Calculated properties

At the DFT-LDA level, monoclinic Nb4Au (C2/m, #12) shows an average DOS within approximately ±0.2 eV of the Fermi level of 0.925 states/eV per atom. At the r2SCAN meta-GGA level, a (11-20)-cut slab of Zr2WVC4 (≈8 Å thick, Zr → Nb substitution at the outermost Zr sites) (remark: doubtful: the cells may differ in a second way, such as a distortion that only some of them made, so their differences needn't come from the stated change) shows an average DOS within approximately ±0.2 eV of the Fermi level of 0.438 states/eV per atom.